Computed values

* Pb2SnSSe2 (space group #164), biaxial ε_∥ = +1%, (10-10) plane: DFT-r2SCAN softest optical mode frequency at q = 0 (negative if unstable) -40.47 cm⁻¹
* Sc2SbAsO6 (space group #160), biaxial ε_∥ = +0.8%, (10-10) plane: DFT-r2SCAN strain energy 0.759 meV/atom, mean in-plane normal stress in the tension-positive convention 1.031 GPa
* BSi2P (space group #122), under 6 GPa pressure: PET-MAD-S 1.6 (machine-learned potential) cell volume per atom 14.5 Å3/atom
* Tl2NbIO6 (space group #160): DFT-HSE06 (remark: doubtful: it includes the strain energy of another functional's geometry) mixing enthalpy with respect to R3m TlIO3 and R3m TlNbO3 89.19 meV/atom
* BaPtZn3 (space group #107): DFT-PBEsol softest optical mode frequency at q = 0 (negative if unstable) 62.80 cm⁻¹
* ordered NaMgSb0.5P0.5 (space group #99), 1/1 superlattice: DFT-r2SCAN calculated band-gap energy 1.34 eV
* NiAs-type ScTe (space group #194), uniaxial ε_[1-100] = +2%, ε_⊥ = 0: HISS (remark: doubtful) avg. Fermi velocity v_F 4.989 10⁵ m/s
* In5NP2As2 (space group #160), under 1 GPa pressure: r²SCAN+D3(BJ)-ATM cell volume per atom 24.1 Å3/atom
* ScPdAg (space group #63), +1.5% [010]/[100] shear strain: r²SCAN+SOC electronic density of states near the Fermi level (within about 0.2 eV) 0.462 states/eV per atom
* LaRu2SiAs (space group I4mm), +1% biaxial strain in the (001) plane, other dimensions held: HISS calculated band-gap energy 0.00 eV
* PbGe8Si3 (space group P3m1): DFT-HSE06 softest optical mode frequency at q = 0 (negative if unstable) 35.23 cm⁻¹
* LaIrGe2Sn (space group #107): DFT-r2SCAN (remark: without LO-TO splitting) highest-frequency Γ mode without LO–TO splitting 242 cm⁻¹
* Pd3O8 (space group R-3), on the lattice of Ni3O8: DFT-r2SCAN (remark: without LO-TO splitting) highest-frequency Γ mode without LO–TO splitting 889 cm⁻¹
* InFBrI (space group #160): HSE06+D3 (remark: without LO-TO splitting) highest-frequency Γ mode without LO–TO splitting 267 cm⁻¹
* Ba2TiMnSe6 (space group #164): DFT-PBEsol (remark: not the ground state) electronic density of states near the Fermi level (within about 0.2 eV) 0.333 states/eV per atom, DOS spin polarization near E_F -7.36 %, highest spin magnetic moment among all atomic sites 2.687 Bohr magnetons
* ordered Sn0.5Ge0.5S0.5Te0.5 (space group #160): MACE-MPA-0 (machine-learned potential) softest optical mode frequency at q = 0 (negative if unstable) 58.21 cm⁻¹
* NbMoCo2 (space group #65): MACE-MPA-0 (machine-learned potential) (remark: without LO-TO splitting) highest-frequency Γ mode without LO–TO splitting 234 cm⁻¹
* V8Pd (space group I4/mmm): MEAM (force field) softest optical mode frequency at q = 0 (negative if unstable) 133.7 cm⁻¹
* ordered Mg0.4Zn0.2Cd0.4O (space group #44): TM ΔH_f -1.75 eV atom⁻¹
* LaYAl2In2 (space group #164): DFT (LDA) (remark: doubtful: it includes the strain energy of another functional's geometry) ΔH_f -0.52 eV atom⁻¹
* CaC2-type YC2, biaxial ε_∥ = -1%, (001) plane: SOGGA (remark: without LO-TO splitting) highest-frequency Γ mode without LO–TO splitting 1631 cm⁻¹
* ordered Mg0.2Cd0.8S (space group #119): DFT-r2SCAN effective mass of electrons 0.19 m₀
* BaRh3Sn2 (space group #191): r²SCAN+SOC ΔH_f -0.59 eV atom⁻¹
* LaCrSi2 (space group #63): DFT-r2SCAN (remark: not the ground state) electronic density of states near the Fermi level (within about 0.2 eV) 0.389 states/eV per atom, DOS spin polarization near E_F -35.11 %, highest spin magnetic moment among all atomic sites 2.955 Bohr magnetons